First-principles data

At the r2SCAN+rVV10 level, the reaction [C4H9S]* + Ru(PhEt)(Et-chd) → [C4H9S]Ru(PhEt)* + Et-chd (Ru(PhEt)(Et-chd) = (1-ethyl-1,4-cyclohexadiene)(ethylbenzene)ruthenium) at a full inhibitor layer of butanethiol (bound by BuSH → C4H9S* + ½ H2; 6.1 per nm²) on bare Cu(111) (1.48 nm² cell) (remark: not checked against measurements; from a constrained structure, not a true saddle; its electronic state is in doubt) shows a transition-state energy (relative to the separated reactants) of 7.15 eV and an activation barrier (from the adsorbed state) of 7.74 eV.
According to r2SCAN+rVV10, the reaction Hf(NEtMe)4 → C12H31HfN4* + H* (by C-H scission; Hf(NEtMe)4 = tetrakis(ethylmethylamido)hafnium) at a full inhibitor layer of aniline (bound by aniline → C6H6N* + ½ H2; 2.7 per nm²) on W(110) (clean surface) (1.48 nm² periodic slab model) (remark: not checked against measurements) has a transition-state energy (relative to the separated reactants) of -0.09 eV, an activation barrier (from the adsorbed state) of 0.95 eV and a shift of the transition-state energy by the inhibitor (inhibited less uninhibited surface, each at its best site) of 3.32 eV.
At the optB88-vdW//r2SCAN+rVV10 level, the reaction [C4H9O3Si]H* + RuO4 → [C4H9O3Si]RuO3(OH)* at a full inhibitor layer of butyltrihydroxysilane (bound by Si(nBu)(OH)3 → SiC4H11O3* + ½ H2; 5.1 per nm²), less one molecule per cell, on Ru(0001) (clean surface) (1.57 nm² periodic slab model) (remark: not checked against measurements; the reference layer relaxed to a lower form; the top may be a constrained point on the way into the layer) shows a transition-state energy (relative to the separated reactants) of -2.21 eV.
According to r2SCAN+rVV10, the reaction [C2H5S]* + Ru(tmm)(CO)3 → [C2H5S]Ru(tmm)(CO)2* + CO (Ru(tmm)(CO)3 = tricarbonyl(trimethylenemethane)ruthenium) at a full inhibitor layer of diethyl sulfide (bound by Et2S → C2H5S* + C2H5*; 2.2 per nm²), less one molecule per cell, on clean (100)-oriented TiN surface (1.78 nm² periodic slab model) (remark: not checked against measurements; a spectator ligand has slipped on or left its metal; an unconfirmed saddle; the top may be a constrained point on the way into the layer) has a transition-state energy (relative to the separated reactants) of 0.47 eV and an activation barrier (from the adsorbed state) of 1.60 eV.
At the HSE06-D3(BJ)//r2SCAN+rVV10 level, the reaction Hf(NO3)4 → Hf(NO3)3* + NO3* at a full inhibitor layer of acetic acid (bound by AcOH + OH* → C2H3O2* + H2O; 6.7 per nm²), less one molecule per cell, on amorphous HfO2 with 6.7 OH per nm² (1.19 nm² cell) (remark: not checked against measurements; an unconfirmed saddle; one patch of a glass that a learned potential made) shows a transition-state energy (relative to the separated reactants) of 0.73 eV, an activation barrier (from the adsorbed state) of 2.25 eV and a shift of the transition-state energy by the inhibitor (inhibited less uninhibited surface, each at its best site) of 3.01 eV.
At the rev-vdW-DF2//r2SCAN+rVV10 level, the reaction [C2H3O2]* + Mo(MeCp)(CO)2(NO) → [C2H3O2]Mo(MeCp)(CO)(NO)* + CO (Mo(MeCp)(CO)2(NO) = dicarbonyl(methylcyclopentadienyl)(nitrosyl)molybdenum) at a full inhibitor layer of acetic acid (bound by AcOH + OH* → C2H3O2* + H2O; 3.4 per nm²), less one molecule per cell, on a-SiO2 with a surface OH coverage of 4.1 per nm² (1.45 nm² periodic slab model) (remark: not checked against measurements; from a constrained structure, not a true saddle; one patch of a glass that a learned potential made; the slab has a lower form) shows a transition-state energy (relative to the separated reactants) of 0.94 eV and an activation barrier (from the adsorbed state) of 1.56 eV.